1. clean Ir(111), ordered monolayer of the amine C18H39N (R-NH2 → RNH2*, R = octadecyl), coverage 5.24 molecules nm⁻², 1 per surface cell: rev-vdW-DF2 (remark: not checked against measurements) work function of the unfunctionalized surface 5.79 eV